Relaxed structures from a DFT study of interstitial Zn at the P core of the 30° Shockley partial in AlP (F-43m)

They can include metastable forms and reference structures, such as a clean host or a free molecule. Learned potentials proposed many of the starting structures, and made any amorphous part.

The defect in the dipole's cell (Al288P288Zn, charge +2), relaxed in r2SCAN:
577
Lattice="20.7067 -18.9869 0.9243 19.6401 18.9869 -0.847 0 0 15.4947" pbc="T T T"
P 12.073 9.091 -0.37
Al 14.334 9.874 -0.251
Al 27.743 9.865 -0.306
P 16.604 5.921 -0.202
P 23.323 5.912 -0.172
Al 18.851 6.704 -0.169
Al 25.554 6.696 -0.226
P 18.817 9.073 -0.183
P 25.52 9.067 -0.229
Al 21.057 9.856 -0.178
P 14.348 12.245 -0.224
Al 16.6 13.031 -0.151
Al 23.285 13.007 -0.175
Al 23.394 3.543 -0.117
Al 16.679 3.554 -0.134
P 21.053 12.228 -0.144
P 16.659 15.401 -0.063
P 23.302 15.383 -0.102
Al 14.702 0.397 0.038
Al 21.284 0.385 0.025
Al 18.906 16.202 -0.044
P 12.535 -0.449 0.125
Al 25.949 -2.754 0.214
Al 12.561 -2.829 0.273
P 28.295 -6.69 0.365
Al 10.361 -6.087 0.45
P 30.562 -3.466 0.359
Al 30.546 -5.853 0.452
P 10.398 -3.755 0.453
P 8.101 -6.762 0.57
Al 5.876 -2.821 0.672
Al 32.833 -2.716 0.792
P 5.911 -0.423 0.783
Al 3.749 0.403 0.915
P 39.807 -0.408 1.024
Al 37.584 0.394 1.087
P 33.004 -0.364 1.177
P 4.055 2.77 1.165
Al 6.308 3.485 1.159
P 6.415 5.933 1.309
Al 33.312 3.614 1.416
Al 8.744 6.79 1.389
P 33.351 5.977 1.455
Al 10.967 9.929 1.54
P 9.26 -0.595 1.605
P 11.041 2.707 1.606
P 31.086 2.92 1.57
P 13.222 5.913 1.635
Al 28.885 6.757 1.598
P 28.87 9.118 1.615
Al 13.295 3.539 1.725
P 26.675 5.925 1.705
Al 15.485 6.711 1.723
P 15.451 9.079 1.7
Al 24.406 9.851 1.716
P 24.397 12.224 1.747
P 29.004 -0.418 1.848
P 17.801 2.758 1.823
P 24.513 2.757 1.825
Al 20.041 3.545 1.834
Al 26.735 3.551 1.759
P 19.969 5.914 1.775
Al 22.206 6.699 1.764
P 22.172 9.07 1.755
Al 17.702 9.865 1.753
P 17.709 12.236 1.788
Al 19.95 13.023 1.803
Al 24.649 0.389 1.934
P 19.998 15.398 1.887
Al 22.231 16.191 1.863
P 15.724 -0.402 2.028
P 22.424 -0.406 1.965
Al 11.374 0.368 1.985
Al 17.949 0.392 1.98
P 18.089 -16.218 2.129
Al 20.314 -15.418 2.09
P 20.328 -3.559 2.102
Al 15.856 -2.773 2.133
Al 22.563 -2.77 2.104
P 20.383 -13.045 2.166
Al 15.934 -12.237 2.225
Al 22.606 -12.241 2.167
P 15.941 -9.87 2.25
P 22.649 -9.876 2.201
Al 18.168 -9.083 2.204
Al 24.88 -9.076 2.237
P 18.152 -6.715 2.188
P 24.892 -6.714 2.213
Al 20.383 -5.926 2.17
P 13.637 -3.575 2.231
P 27.096 -3.553 2.19
Al 29.337 -2.726 2.227
Al 31.063 0.646 2.171
Al 13.677 -5.95 2.27
Al 27.135 -5.916 2.28
Al 9.227 -2.914 2.306
P 29.413 -9.856 2.375
Al 11.469 -9.114 2.378
P 11.456 -6.749 2.409
P 31.673 -6.682 2.423
Al 6.982 -5.988 2.517
Al 33.938 -5.926 2.626
P 6.998 -3.613 2.565
Al 7.225 0.299 2.587
P 33.984 -3.559 2.712
Al 36.252 -2.779 2.805
P 2.74 -0.414 2.869
Al 0.524 0.396 2.924
P 36.465 -0.412 3.002
Al 34.242 0.366 3.101
P 7.55 2.695 3.212
Zn 7.561 5.091 3.224
P 34.391 2.757 3.319
Al 32.238 6.744 3.412
Al 9.928 3.394 3.53
Al 30.033 3.679 3.542
P 9.828 5.858 3.466
P 29.993 6.029 3.529
P 12.066 9.097 3.511
Al 12.167 6.736 3.559
Al 25.557 6.708 3.644
P 25.527 9.08 3.643
Al 14.336 9.88 3.628
Al 27.752 9.879 3.564
P 14.415 2.749 3.699
P 27.855 2.758 3.687
Al 16.672 3.542 3.744
P 16.599 5.913 3.675
P 23.328 5.917 3.699
Al 18.849 6.702 3.706
P 18.82 9.073 3.691
Al 21.061 9.861 3.696
P 21.068 12.236 3.729
P 14.339 12.251 3.653
Al 16.593 13.031 3.727
Al 23.303 13.023 3.7
Al 27.965 0.373 3.82
P 21.165 2.755 3.779
Al 23.393 3.547 3.754
P 16.641 15.402 3.818
P 23.358 15.408 3.772
Al 18.888 16.2 3.835
P 19.088 -0.405 3.91
P 25.741 -0.405 3.901
Al 14.55 0.385 3.934
Al 21.307 0.389 3.891
P 21.422 -16.214 4.024
Al 23.654 -15.419 4.035
Al 19.206 -2.772 4.032
P 12.284 -0.415 4.05
Al 16.968 -15.424 4.079
P 17.037 -13.046 4.148
P 23.721 -13.046 4.114
Al 19.262 -12.249 4.112
P 19.286 -9.878 4.139
Al 21.515 -9.082 4.135
P 21.511 -6.715 4.115
Al 17.032 -5.934 4.127
Al 23.748 -5.926 4.138
P 16.981 -3.565 4.065
P 23.7 -3.562 4.063
Al 25.939 -2.761 4.096
Al 25.909 -12.192 4.173
P 26.033 -9.85 4.193
Al 14.825 -9.094 4.199
P 14.808 -6.727 4.19
P 28.3 -6.688 4.243
P 30.575 -3.456 4.229
Al 12.497 -2.788 4.152
P 12.602 -9.886 4.284
Al 28.285 -9.061 4.301
Al 10.308 -5.929 4.33
Al 30.55 -5.848 4.33
P 10.26 -3.514 4.342
P 8.095 -6.737 4.443
Al 5.957 -2.802 4.547
P 6.228 -0.403 4.638
Al 32.868 -2.745 4.656
Al 3.942 0.371 4.769
Al 31.127 0.646 4.762
P 39.745 -0.41 4.91
Al 37.527 0.396 4.978
P 4.082 2.75 5.037
P 33.195 -0.427 5.071
Al 6.323 3.457 5.198
P 6.424 5.906 5.19
Al 33.335 3.62 5.282
P 33.359 5.981 5.333
Al 8.728 6.739 5.435
Al 10.957 9.921 5.436
P 11.015 2.673 5.55
P 31.129 2.901 5.456
P 13.207 5.899 5.532
Al 28.88 6.765 5.48
P 28.867 9.124 5.489
Al 13.282 3.518 5.614
Al 26.726 3.554 5.61
P 19.971 5.913 5.647
P 26.67 5.928 5.574
Al 15.476 6.704 5.598
Al 22.208 6.697 5.636
P 15.449 9.074 5.573
P 22.172 9.068 5.628
Al 24.405 9.847 5.59
Al 17.701 9.862 5.625
P 24.392 12.218 5.625
P 17.807 2.758 5.696
P 24.505 2.757 5.695
Al 20.045 3.545 5.707
P 17.711 12.233 5.658
Al 19.952 13.024 5.673
Al 22.238 16.198 5.724
P 15.743 -0.408 5.84
P 22.403 -0.409 5.849
P 29.184 -0.354 5.753
Al 17.962 0.391 5.823
Al 24.62 0.389 5.818
P 20.004 15.398 5.75
P 18.074 -16.216 6.004
Al 20.302 -15.416 5.97
P 20.379 -13.043 6.043
Al 20.381 -5.927 6.048
P 20.325 -3.56 5.983
Al 15.856 -2.779 5.99
Al 22.558 -2.772 5.983
Al 15.94 -12.234 6.1
Al 22.602 -12.234 6.057
P 15.943 -9.867 6.13
P 22.65 -9.869 6.075
Al 18.169 -9.082 6.083
Al 24.883 -9.069 6.125
P 18.15 -6.714 6.068
P 24.9 -6.705 6.089
Al 13.68 -5.956 6.126
P 13.638 -3.583 6.064
P 27.121 -3.533 6.061
Al 29.367 -2.69 6.101
Al 11.25 0.342 6.075
Al 11.468 -9.119 6.219
P 11.458 -6.755 6.215
Al 27.146 -5.901 6.158
P 29.413 -9.889 6.255
P 31.668 -6.688 6.299
Al 6.977 -5.997 6.403
Al 9.2 -2.908 6.406
Al 33.931 -5.927 6.513
P 6.976 -3.628 6.48
P 33.971 -3.559 6.61
Al 36.239 -2.773 6.69
P 2.769 -0.406 6.676
Al 7.128 0.391 6.726
Al 0.545 0.396 6.753
P 36.427 -0.405 6.916
Al 34.205 0.416 7.038
P 9.216 -0.595 7.086
P 7.52 2.732 7.09
P 34.395 2.786 7.205
Al 32.232 6.754 7.285
Al 9.819 3.476 7.398
Al 30.009 3.634 7.392
P 9.828 5.866 7.36
P 29.998 5.998 7.394
Al 12.082 6.712 7.448
P 12.072 9.09 7.387
Al 27.742 9.865 7.441
P 16.604 5.922 7.548
Al 25.554 6.696 7.521
P 25.52 9.067 7.517
Al 14.332 9.874 7.503
P 14.348 12.244 7.525
Al 27.987 0.418 7.636
P 14.441 2.755 7.575
P 27.824 2.781 7.55
Al 23.394 3.543 7.63
Al 16.683 3.555 7.616
P 23.323 5.912 7.575
Al 18.851 6.705 7.578
P 18.818 9.074 7.565
Al 21.058 9.856 7.569
P 21.055 12.228 7.604
Al 16.6 13.031 7.598
Al 23.286 13.009 7.574
P 23.306 15.383 7.648
P 25.767 -0.396 7.748
P 21.163 2.753 7.656
P 16.659 15.401 7.684
Al 18.907 16.203 7.705
P 19.054 -0.402 7.791
Al 14.705 0.396 7.788
Al 21.284 0.385 7.773
P 21.427 -16.215 7.89
Al 23.662 -15.425 7.913
P 16.963 -3.558 7.941
P 23.708 -3.557 7.935
Al 19.192 -2.769 7.907
P 12.541 -0.453 7.883
Al 16.976 -15.417 7.962
P 17.04 -13.042 8.025
P 23.746 -13.049 7.975
Al 19.265 -12.248 7.99
P 19.291 -9.877 8.014
Al 21.52 -9.082 8.014
P 21.516 -6.715 7.989
Al 17.021 -5.929 8.003
Al 23.753 -5.922 8.013
Al 12.561 -2.832 8.024
Al 25.949 -2.754 7.963
Al 25.958 -12.233 8.119
P 26.04 -9.877 8.059
Al 14.814 -9.088 8.074
P 14.791 -6.717 8.067
P 28.297 -6.697 8.117
P 30.562 -3.468 8.107
P 12.582 -9.863 8.158
Al 28.289 -9.072 8.18
Al 10.361 -6.089 8.197
Al 30.545 -5.856 8.207
P 10.399 -3.76 8.202
P 8.101 -6.763 8.316
Al 5.879 -2.809 8.43
Al 32.833 -2.717 8.541
P 5.928 -0.419 8.564
Al 3.769 0.417 8.671
P 39.807 -0.408 8.773
Al 37.584 0.393 8.836
P 33.003 -0.365 8.924
P 4.084 2.777 8.916
Al 6.351 3.54 9.003
P 6.43 5.916 9.075
Al 33.311 3.614 9.164
P 33.351 5.977 9.203
P 31.086 2.92 9.317
Al 8.687 6.703 9.258
Al 28.885 6.756 9.345
Al 10.95 9.913 9.303
P 9.258 -0.599 9.362
P 11.038 2.712 9.368
P 13.224 5.919 9.396
P 15.453 9.08 9.449
P 28.869 9.117 9.362
Al 13.282 3.548 9.474
Al 26.735 3.551 9.506
P 19.969 5.914 9.521
P 26.674 5.924 9.452
Al 15.477 6.71 9.473
Al 22.206 6.699 9.511
P 22.172 9.069 9.502
Al 24.406 9.849 9.463
Al 17.702 9.866 9.501
P 17.71 12.237 9.535
P 24.397 12.221 9.494
P 29.004 -0.418 9.595
P 17.802 2.758 9.573
P 24.513 2.757 9.572
Al 20.04 3.545 9.582
Al 19.951 13.024 9.551
P 20 15.398 9.634
Al 22.234 16.196 9.611
P 22.424 -0.407 9.713
Al 11.364 0.374 9.733
Al 17.949 0.393 9.729
Al 24.649 0.389 9.681
Al 20.313 -15.419 9.843
P 15.725 -0.401 9.777
P 18.088 -16.218 9.878
P 20.39 -13.046 9.914
Al 22.62 -12.249 9.929
P 22.655 -9.881 9.948
P 18.151 -6.715 9.936
Al 20.383 -5.926 9.919
P 20.328 -3.559 9.85
P 27.096 -3.554 9.937
Al 15.855 -2.772 9.882
Al 22.563 -2.771 9.853
Al 31.062 0.646 9.918
Al 15.934 -12.237 9.974
P 15.941 -9.869 9.998
Al 18.169 -9.084 9.953
Al 24.891 -9.086 9.997
P 24.894 -6.72 9.96
Al 13.676 -5.95 10.018
Al 27.137 -5.918 10.031
P 13.637 -3.576 9.981
Al 29.337 -2.727 9.974
P 29.414 -9.903 10.13
Al 11.468 -9.115 10.125
Al 9.226 -2.91 10.053
P 11.456 -6.75 10.157
P 31.67 -6.691 10.172
Al 6.982 -5.99 10.264
P 7 -3.62 10.314
Al 33.933 -5.93 10.376
Al 7.247 0.381 10.368
P 33.982 -3.562 10.46
Al 36.251 -2.78 10.552
P 2.744 -0.411 10.616
P 36.464 -0.414 10.749
Al 0.53 0.398 10.671
Al 34.241 0.366 10.848
P 7.549 2.709 10.906
P 34.39 2.757 11.066
Al 9.83 3.462 11.236
P 9.827 5.857 11.206
Al 32.237 6.744 11.16
Al 30.032 3.679 11.29
P 29.992 6.029 11.277
Al 12.076 6.702 11.308
P 12.071 9.084 11.257
Al 27.752 9.877 11.312
P 14.411 2.752 11.446
P 27.855 2.758 11.434
P 16.601 5.913 11.421
P 23.327 5.916 11.446
Al 25.557 6.707 11.392
P 18.82 9.072 11.438
P 25.527 9.079 11.39
Al 14.326 9.876 11.374
Al 21.06 9.859 11.443
P 14.34 12.249 11.4
Al 23.301 13.02 11.446
P 21.165 2.755 11.527
Al 16.666 3.543 11.492
Al 23.393 3.546 11.501
Al 18.848 6.701 11.453
P 21.067 12.234 11.476
Al 16.591 13.031 11.473
P 23.356 15.402 11.518
P 25.74 -0.405 11.648
Al 21.307 0.389 11.639
Al 27.964 0.373 11.566
P 16.641 15.402 11.565
Al 18.887 16.2 11.581
P 19.088 -0.405 11.658
Al 14.546 0.389 11.68
P 21.429 -16.213 11.771
Al 16.968 -15.424 11.827
Al 23.667 -15.417 11.781
P 16.981 -3.565 11.813
P 23.7 -3.564 11.81
Al 19.206 -2.772 11.779
Al 25.939 -2.761 11.842
P 12.283 -0.413 11.795
P 17.039 -13.046 11.895
P 23.751 -13.045 11.862
Al 19.266 -12.251 11.858
Al 25.99 -12.248 11.92
P 19.288 -9.879 11.886
P 26.037 -9.877 11.939
Al 14.825 -9.094 11.946
Al 21.52 -9.086 11.882
P 14.807 -6.727 11.938
P 21.512 -6.718 11.862
Al 17.032 -5.934 11.875
Al 23.751 -5.93 11.884
Al 12.495 -2.783 11.9
P 12.602 -9.886 12.032
Al 28.285 -9.072 12.039
P 28.3 -6.693 11.988
P 30.574 -3.457 11.976
Al 10.308 -5.928 12.078
Al 30.548 -5.85 12.075
P 10.26 -3.515 12.089
P 8.096 -6.74 12.19
Al 5.954 -2.806 12.293
Al 32.868 -2.746 12.402
P 6.222 -0.422 12.379
Al 3.954 0.383 12.511
Al 31.127 0.646 12.509
P 39.743 -0.409 12.654
Al 37.526 0.396 12.724
P 33.195 -0.427 12.818
P 4.118 2.758 12.774
Al 6.372 3.529 12.824
P 6.44 5.91 12.925
Al 33.335 3.62 13.029
P 33.359 5.981 13.08
Al 8.691 6.705 13.09
P 31.128 2.901 13.204
Al 28.879 6.764 13.228
P 28.867 9.123 13.238
Al 10.951 9.916 13.165
P 10.991 2.682 13.258
P 13.214 5.899 13.264
P 26.67 5.928 13.322
Al 15.471 6.701 13.341
P 15.45 9.072 13.318
Al 24.404 9.845 13.337
P 17.805 2.758 13.442
P 24.505 2.757 13.442
Al 13.258 3.522 13.352
Al 26.726 3.554 13.357
P 19.97 5.913 13.395
Al 22.207 6.697 13.384
P 22.171 9.067 13.376
Al 17.7 9.861 13.371
P 17.711 12.233 13.404
P 24.392 12.216 13.372
Al 19.952 13.023 13.419
P 29.184 -0.353 13.5
Al 20.043 3.545 13.454
P 20.003 15.398 13.496
Al 22.236 16.198 13.465
P 15.741 -0.407 13.587
P 22.404 -0.409 13.596
Al 17.961 0.392 13.57
Al 24.62 0.389 13.566
Al 20.304 -15.417 13.711
P 20.325 -3.561 13.73
Al 15.855 -2.777 13.737
Al 22.559 -2.773 13.729
P 18.075 -16.216 13.751
P 20.384 -13.044 13.789
Al 15.94 -12.234 13.846
Al 22.613 -12.241 13.788
P 22.654 -9.873 13.822
Al 18.17 -9.083 13.828
P 18.151 -6.714 13.815
P 24.901 -6.709 13.836
Al 20.382 -5.927 13.794
P 13.638 -3.583 13.811
P 27.12 -3.531 13.807
Al 29.367 -2.69 13.846
Al 11.244 0.365 13.809
P 15.943 -9.867 13.877
Al 24.892 -9.077 13.857
Al 13.68 -5.955 13.874
Al 27.145 -5.9 13.898
P 29.415 -9.902 13.993
Al 11.468 -9.118 13.967
P 11.458 -6.754 13.963
P 31.668 -6.689 14.043
Al 6.978 -6.003 14.149
Al 9.198 -2.907 14.15
P 6.977 -3.636 14.224
Al 33.93 -5.928 14.257
P 33.972 -3.56 14.357
Al 36.238 -2.773 14.437
P 2.763 -0.405 14.411
Al 7.121 0.393 14.441
Al 0.542 0.397 14.496
P 36.427 -0.405 14.663
P 9.21 -0.589 14.826
Al 34.205 0.416 14.784
P 7.519 2.739 14.784
P 34.395 2.786 14.952
Al 32.232 6.754 15.032
Al 9.814 3.471 15.116
Al 30.009 3.635 15.139
P 9.836 5.863 15.052
P 29.998 5.998 15.141
Al 12.089 6.713 15.167
P 14.435 2.755 15.313
P 27.825 2.781 15.298
Al 27.987 0.418 15.384
P 21.163 2.753 15.403
P 19.054 -0.402 15.538
P 25.767 -0.396 15.495
P 21.43 -16.215 15.634
Al 23.668 -15.425 15.622
Al 16.976 -15.418 15.707
P 23.742 -13.05 15.729
Al 19.264 -12.248 15.732
Al 25.954 -12.229 15.7
P 21.516 -6.715 15.736
Al 17.021 -5.929 15.75
P 16.963 -3.558 15.688
P 23.708 -3.557 15.681
Al 19.192 -2.769 15.653
P 17.04 -13.042 15.771
P 19.291 -9.877 15.76
P 26.037 -9.875 15.814
Al 14.814 -9.088 15.82
Al 21.52 -9.082 15.753
P 14.792 -6.717 15.814
Al 23.753 -5.922 15.755
P 12.583 -9.863 15.906
Al 28.285 -9.063 15.89
